Computed values

Task: estimate the HSE06-D3(BJ)//r2SCAN+rVV10 result for the reaction [C6H6N]* + MoCl5 → Cl* + [C6H6N]MoCl4 at a full inhibitor layer of aniline (bound by aniline + OH* → C6H6N* + H2O; 2.7 per nm²), less one molecule per cell, on amorphous TiO2 with 4.1 OH per nm² (1.46 nm² cell) (remark: not checked against measurements; from a constrained structure, not a true saddle; one patch of a glass that a learned potential made; the products lie above the transition state).
Answer: apparent activation energy relative to the separated reactants -1.90 eV

Task: estimate the HSE06-D3(BJ)//r2SCAN+rVV10 result for the reaction O-H* + MoO2Cl2 → O-MoO2Cl* + HCl at a full inhibitor layer of acetic acid (bound by AcOH + OH* → C2H3O2* + H2O; 4.5 per nm²), less one molecule per cell, on monoclinic ZrO2(-111), hydroxylated (4.5 bridging OH per nm²) (1.33 nm² surface unit cell) (remark: not checked against measurements).
Answer: apparent activation energy relative to the separated reactants -0.97 eV, activation barrier from the adsorbed state 1.17 eV, change in transition-state energy on inhibition, inhibited minus uninhibited, most favourable site on each surface 1.36 eV and reaction energy from the separated reactants to the separated products -1.06 eV

Task: estimate the rev-vdW-DF2//r2SCAN+rVV10 result for the reaction O-[C3H9Si]* + MoCl5 → O-MoCl4* + [C3H9Si]Cl at a full inhibitor layer of (dimethylamino)trimethylsilane (bound by SiMe3(NMe2) + H* → SiC3H9* + C2H7N; 3.9 per nm²), less one molecule per cell, on amorphous Ta2O5 with 4.7 OH per nm² (1.27 nm² cell) (remark: not checked against measurements; one patch of a glass that a learned potential made; the slab has a lower form).
Answer: apparent activation energy relative to the separated reactants 1.99 eV, activation barrier from the adsorbed state 2.43 eV, final-state energy with products adsorbed, relative to reactants at infinite separation 0.36 eV and reaction energy from the separated reactants to the separated products -0.24 eV

Task: estimate the rev-vdW-DF2//r2SCAN+rVV10 result for the reaction [C5H7O2]* + Ru(PhEt)(Et-chd) → [C5H7O2]Ru(PhEt)* + Et-chd (Ru(PhEt)(Et-chd) = (1-ethyl-1,4-cyclohexadiene)(ethylbenzene)ruthenium) at a full inhibitor layer of acetylacetone (enol) (bound by Hacac → C5H7O2* + ½ H2; 2.5 per nm²) on clean (0001) facet of Ru (1.57 nm² surface unit cell) (remark: not checked against measurements; from a constrained structure, not a true saddle; the constraint may raise the top; the true top may be higher).
Answer: apparent activation energy relative to the separated reactants 1.90 eV and activation barrier from the adsorbed state 2.80 eV

Task: estimate the rev-vdW-DF2//r2SCAN+rVV10 result for the reaction [C5H7O2]* + HfCp(NMe2)3 → NMe2* + [C5H7O2]Hf(C5H5)(NMe2)2 (HfCp(NMe2)3 = (cyclopentadienyl)tris(dimethylamido)hafnium) at a full inhibitor layer of acetylacetone (enol) (bound by Hacac + NH2* → C5H7O2* + NH3; 3.4 per nm²) on amorphous Si3N4 with 4.3 NH2 and 4.3 NH per nm² (1.16 nm² cell) (remark: not checked against measurements; a structure isn't fully relaxed; from a constrained structure, not a true saddle; its edge-sharing tetrahedra may be unusually reactive; one patch of a glass that a learned potential made; other bonds change too; the slab has a lower form).
Answer: apparent activation energy relative to the separated reactants 4.76 eV and activation barrier from the adsorbed state 5.32 eV

Q: What does optB88-vdW//r2SCAN+rVV10 give for the reaction Ru(tmm)(CO)3 → Ru(tmm)(CO)2* + CO (Ru(tmm)(CO)3 = tricarbonyl(trimethylenemethane)ruthenium) at a full inhibitor layer of HCOOH (bound by HCOOH + OH* → CHO2* + H2O; 1.4 per nm²), less one molecule per cell, on methylated a-SiO2 slab modeling SiOCH, bearing 2.8 Si-CH3 groups and 1.4 OH groups per nm² (1.45 nm² surface unit cell) (remark: not checked against measurements; an unconfirmed saddle; one patch of a glass that a learned potential made; the slab may have a lower form)?
A: The apparent activation energy relative to the separated reactants is 1.03 eV, the activation barrier from the adsorbed state is 1.71 eV and the change in transition-state energy on inhibition, inhibited minus uninhibited, most favourable site on each surface is 0.09 eV.

Task: estimate the rev-vdW-DF2//r2SCAN+rVV10 result for the reaction O-[C3H9Si]* + Ru(EtCp)2 → O-Ru(EtCp)* + [C3H9Si]EtCp (Ru(EtCp)2 = bis(ethylcyclopentadienyl)ruthenium) at a full inhibitor layer of (dimethylamino)trimethylsilane (bound by SiMe3(NMe2) + H* → SiC3H9* + C2H7N; 2.7 per nm²), less one molecule per cell, on a-Al2O3 with a surface OH coverage of 7.2 per nm² (1.11 nm² surface unit cell) (remark: not checked against measurements; one patch of a glass that a learned potential made; the slab has a lower form).
Answer: apparent activation energy relative to the separated reactants 2.73 eV, activation barrier from the adsorbed state 3.57 eV, final-state energy with products adsorbed, relative to reactants at infinite separation 2.47 eV and reaction energy from the separated reactants to the separated products 3.31 eV

Task: estimate the rev-vdW-DF2 on r2SCAN+rVV10 geometries result for the reaction Si-CH3 + HCl → Si-Cl + CH4 of one molecule with one Si-CH3 bond in hydrogenated amorphous silicon carbonitride (SiCN:H) with 39% H (modelled as Si36N22C28H54) (at one 1.86 Å bond picked as typical, with the attacked Si bonded to 2 N and 2 C, and the leaving C to 3 H and 1 Si at angles of 110°, 110° and 113° to the bond) (remark: barely checked against measurements; the glass is a bond-switching model; probably about 0.2 eV too low, to judge by coupled cluster on molecules; the highest of 2 saddles; a higher saddle may lie on the way).
Answer: saddle-point energy (isolated molecule + pristine glass taken as zero) 1.15 eV and ΔE‡ relative to the molecule's lowest minimum beside the bond 1.32 eV

Q: What does r2SCAN+rVV10 give for the reaction RuO4 → RuO3* + O* at a full inhibitor layer of benzenethiol (bound by PhSH → C6H5S* + ½ H2; 2.8 per nm²), less one molecule per cell, on clean (100) surface of TiN (1.78 nm² surface unit cell) (remark: not checked against measurements; from a constrained structure, not a true saddle; the inhibitors move aside, over an unknown barrier)?
A: The apparent activation energy relative to the separated reactants is -7.49 eV and the change in transition-state energy on inhibition, inhibited minus uninhibited, most favourable site on each surface is -0.50 eV.

Q: What does ωB97M-V//r2SCAN+rVV10 give for the reaction O-[C3H9Si]* + HfCpCl3 → O-Hf(C5H5)Cl2* + [C3H9Si]Cl (HfCpCl3 = trichloro(cyclopentadienyl)hafnium) at a full inhibitor layer of (dimethylamino)trimethylsilane (bound by SiMe3(NMe2) + H* → SiC3H9* + C2H7N; 2.5 per nm²), less one molecule per cell, on a-HfO2 with a surface OH coverage of 6.7 per nm² (1.19 nm² surface unit cell) (remark: not checked against measurements; one patch of a glass that a learned potential made)?
A: The apparent activation energy relative to the separated reactants is 0.83 eV, the activation barrier from the adsorbed state is 2.37 eV, the final-state energy with products adsorbed, relative to reactants at infinite separation is -0.55 eV and the reaction energy from the separated reactants to the separated products is -0.19 eV.

Q: What does optB88-vdW//r2SCAN+rVV10 give for the reaction HfCp(OMe)3 → Hf(C5H5)(OMe)2* + OMe* (HfCp(OMe)3 = (cyclopentadienyl)trimethoxohafnium) on wurtzite-type CoO(0001) surface with a bridging OH coverage of 5.7 nm⁻² (model of the native oxide of Co) (1.40 nm² surface unit cell) (remark: r2SCAN+rVV10 missed its lab check on barriers; other bonds change too; the saddle may be that of another motion; this method nearly closes the oxide's gap)?
A: The apparent activation energy relative to the separated reactants is -1.92 eV.

Task: estimate the r2SCAN+rVV10 result for the reaction Ge-S + H2O → Ge-OH + H-S of one molecule with one Ge-S bond in GeS2 (amorphous) (one bond selected for low ETS, r = 2.15 Å, CN(attacked Ge) = 3 S, CN(leaving S) = 2 Ge, θ(Ge–S–Ge) = 105°) (remark: barely checked against measurements; a learned potential made the glass; probably about 0.2 eV too low, to judge by coupled cluster on molecules; the attacked bond doesn't fully break).
Answer: saddle-point energy (isolated molecule + pristine glass taken as zero) -0.29 eV and ΔE‡ relative to the molecule's lowest minimum beside the bond 1.15 eV